crystal  space group  case  method  remark  formation energy [eV]
delafossite ScCuO2  No. 166  neutral Cu self-interstitial, vs. pure elements, 28 atoms/cell  GGA-PBEsol  -  3.0
GeBiSbTe4  -  neutral Sb vacancy defect in a sheet, vs. pure elements, 28 atoms/cell  SCAN  doubtful: it includes the strain energy of another functional's geometry  1.0
orthorhombic Ni2Si  -  neutral Ni-on-Si antisite defect, 24-atom supercell, Ni-rich conditions  MS2  doubtful: it includes the strain energy of another functional's geometry  0.2
ordered In0.2Ga0.8N  No. 82  neutral Ga self-interstitial, vs. pure elements, 30 atoms/cell  r²SCAN  -  7.3
KRbAgAlF6  No. 216  neutral Ag vacancy defect, vs. pure elements, 40 atoms/cell  GGA-PBEsol  -  0.4
Tl3Br2I  P-6m2  neutral Tl vacancy (next to 3 Br and 3 I), 24-atom cell, from the pure elements  SCAN  doubtful: it includes the strain energy of another functional's geometry  1.8
Ga10AlInP10As2  No. 1  neutral As self-interstitial, vs. pure elements, 24 atoms/cell  revPBE  doubtful: it includes the strain energy of another functional's geometry  3.0
ordered In0.75Ga0.25Se  No. 156  neutral In vacancy defect (site 3 of 3), vs. pure elements, 32 atoms/cell  DFT-LDA  doubtful: it includes the strain energy of another functional's geometry  2.5
In2GaAsSb2  No. 6  neutral Ga-on-As antisite defect (next to 4 In), vs. pure elements, 24 atoms/cell  rSCAN  doubtful: it includes the strain energy of another functional's geometry  1.6
MgAgSb  I-4m2  neutral Mg vacancy, under +1.2% of biaxial strain in the (001) plane, 24-atom cell, from the pure elements  DFT-LDA  doubtful: it includes the strain energy of another functional's geometry  1.3
MgGeO3  No. 1  neutral Mg vacancy defect (6-fold site), vs. pure elements, 30 atoms/cell  AM05  doubtful: it includes the strain energy of another functional's geometry  7.4
ordered InSe0.625S0.375  No. 6  neutral Se vacancy defect (site 1 of 5), vs. pure elements, 32 atoms/cell  PBE+D3  doubtful: it includes the strain energy of another functional's geometry  2.2
La2AgCuSb4  P-4m2  neutral Ag-on-Sb antisite (site 2 of 3), 32-atom cell, from the pure elements  GGA-PBE  -  0.7
Pb2TiSnO6  I4mm  neutral Pb vacancy, 30-atom cell, from the pure elements  MACE-MPA-0 (machine-learned potential)  -  3.8
Ti2CSn MAX phase  No. 194  neutral Ti vacancy defect, vs. pure elements, 32 atoms/cell  DFT-LDA  doubtful: it includes the strain energy of another functional's geometry  4.3
ullmannite-type NiSbSe  -  neutral Sb vacancy defect, vs. pure elements, 24 atoms/cell  GGA-PBE  doubtful: it includes the strain energy of another functional's geometry  1.2
Li2AgAl  No. 216  neutral Ag-on-Al antisite defect, vs. pure elements, 32 atoms/cell  GGA-PBEsol  -  0.3
MoN  P63/mmc  neutral Mo vacancy (site 1 of 2), 32-atom cell, Mo-rich  GGA-PBE  doubtful: it includes the strain energy of another functional's geometry  0.9
ordered YSc0.5Al0.5N2  No. 166  neutral N vacancy defect (next to 3 Sc and 3 Y), vs. pure elements, 32 atoms/cell  PET-OMat-S (machine-learned potential)  -  3.7
MgLuIn3Ga3  No. 115  neutral Mg-on-Lu antisite defect, vs. pure elements, 32 atoms/cell  GGA-PBEsol  doubtful  1.3
LaTaO4  Cmc21  neutral O vacancy (site 2 of 4), 24-atom cell, from the pure elements  MACE-MPA-0 (machine-learned potential)  -  6.4
double perovskite Ba2MgWO6  Fm-3m  neutral Ba vacancy, 30-atom cell, from the pure elements  BLYP  doubtful: it includes the strain energy of another functional's geometry  8.7
SbTe2I  No. 51  neutral I vacancy defect, vs. pure elements, 32 atoms/cell  r²SCAN  doubtful  1.5
InAl5N6  Cm  neutral Al vacancy (site 1 of 5), 36-atom cell, from the pure elements  r²SCAN  -  9.2
ScInAlN3  No. 156  neutral Al-on-In antisite defect, vs. pure elements, 24 atoms/cell  MACE-MPA-0 (machine-learned potential)  -  -2.5
Ga2SiO5  No. 62  neutral O vacancy defect (site 2 of 4), vs. pure elements, 32 atoms/cell  SevenNet-l3i5 (machine-learned potential)  -  4.7
SnGeO4  Pnc2  neutral Ge-on-Sn antisite, 24-atom cell, from the pure elements  PBE+D3(BJ)  doubtful: it includes the strain energy of another functional's geometry  0.3
LuSi2TaO8  No. 82  neutral O vacancy defect (site 1 of 2), vs. pure elements, 24 atoms/cell  WC  doubtful: it includes the strain energy of another functional's geometry  5.6
vacancy-ordered double perovskite Cs2PdI6  -  neutral Cs vacancy defect, vs. pure elements, 36 atoms/cell  GGA-PBEsol  -  4.1
half-Heusler LuNiSb  No. 216  neutral Ni vacancy defect, vs. pure elements, 24 atoms/cell  GGA-PBE  -  0.8
TaWMoN3  P3m1  neutral N vacancy (next to 3 Ta and 3 W), 24-atom cell, from the pure elements  GGA-PBE  doubtful: it includes the strain energy of another functional's geometry  2.1
MoReS2Te2  No. 44  neutral Mo vacancy defect, vs. pure elements, 24 atoms/cell  TPSS  doubtful: it includes the strain energy of another functional's geometry  2.7